Calculated properties

Q: What does revPBE give for PdPtGe2 (Pmc21) (superlattice period 1 + 1)?
A: The calculated band-gap energy is 0.00 eV.

Q: What does DFT-PBEsol give for ZrSnSe2S2 (P2/m) (superlattice period 4 + 4) (remark: doubtful: the k-mesh, or the interpolation on it, may be too coarse)?
A: The D(E) averaged from about 0.4 eV below to about 0.4 eV above EF is 0.206 states/eV per atom.

Q: What does SCAN give for SnSiGe2 (P3m1) (remark: doubtful: it includes the strain energy of another functional's geometry)?
A: The ΔHf is 0.12 eV per atom.

Q: What does DFT (LDA) give for Ti2WMoSi4 (Pmm2)?
A: The D(E) averaged from about 0.4 eV below to about 0.4 eV above EF is 0.464 states/eV per atom.